{"compound": "MgAt2", "space_group": "P-3m1", "method": "rev-vdW-DF2", "bulk modulus [GPa]": 17}
{"compound": "FeCo2Ni", "space_group": "P4/mmm", "method": "EAM (force field)", "bulk modulus [GPa]": 161}
{"compound": "KBaAs", "space_group": "F-43m", "system": "cell parameters taken from KBaSb", "method": "DFT-LDA", "bulk modulus [GPa]": 13}
{"compound": "ordered Mo1.5W0.5TiC3", "space_group": "P-3m1", "method": "PET-OMAD-S (machine-learned potential)", "bulk modulus [GPa]": 295}
{"compound": "YBO2Se", "space_group": "Cmc2_1", "method": "SG4", "bulk modulus [GPa]": 56}
{"compound": "ordered Sr0.2Ba0.8O", "space_group": "C2/m", "method": "MACE-MPA-0 (machine-learned potential)", "bulk modulus [GPa]": 64}
{"compound": "Y2SiSe", "space_group": "R-3m", "method": "MACE-MPA-0 (machine-learned potential)", "bulk modulus [GPa]": 63}
{"compound": "A-site-ordered perovskite YCr4Cu3O12", "method": "SevenNet-l3i5 (machine-learned potential)", "bulk modulus [GPa]": 195}
{"compound": "Fe7Ni9", "space_group": "I4/mmm", "method": "SevenNet-0 (machine-learned potential)", "remark": "not the ground state; doubtful: it relaxed to a cell whose proportions differ from the given one's by over 8%", "bulk modulus [GPa]": 143}
{"compound": "Sc3S2", "space_group": "R-3m", "method": "PET-OMAD-S (machine-learned potential)", "bulk modulus [GPa]": 83}
{"compound": "Al5P2AsSb2", "space_group": "Imm2", "method": "r2SCAN meta-GGA", "bulk modulus [GPa]": 71}
{"compound": "Hf3MoN3", "space_group": "R3m", "method": "PET-MAD-S 1.6 (machine-learned potential)", "bulk modulus [GPa]": 205}
{"compound": "Ta3W2CN4", "space_group": "P3m1", "method": "DFT (PBEsol)", "bulk modulus [GPa]": 376}
{"compound": "Sc4AuCu2Ga", "space_group": "R-3m", "method": "HSE06 hybrid DFT", "bulk modulus [GPa]": 95}
{"compound": "MnPtO4", "space_group": "C2/m", "method": "rev-vdW-DF2", "bulk modulus [GPa]": 70}
{"compound": "Rh7Au", "space_group": "Fm-3m", "method": "DFT (PBEsol)", "bulk modulus [GPa]": 276}